Simulation summary

## beta-K2SO4-type Rb2CoCl4
r²SCAN+U+rVV10 results
maximum on-site magnetic moment: 2.56 μ_B
magnetization: 0.00 T
ferromagnetic stabilization energy relative to the lowest competing magnetic order: -1 meV per magnetic atom

## KMn2GaO6 (Cmcm)
r²SCAN+U results
remark: the magnetic order is undecided
maximum on-site magnetic moment: 2.69 μ_B
magnetization: 0.50 T
ferromagnetic stabilization energy relative to the lowest competing magnetic order: 0.0 meV per magnetic atom

## Ni1 O6 P2 (C2/c, #15)
r²SCAN+U results
maximum on-site magnetic moment: 1.74 μ_B
magnetization: 0.00 T
ferromagnetic stabilization energy relative to the lowest competing magnetic order: -2 meV per magnetic atom

## F3 K1 Pd1 (Pm-3m, #221)
HSE06 hybrid DFT results
maximum on-site magnetic moment: 1.37 μ_B
magnetization: 0.00 T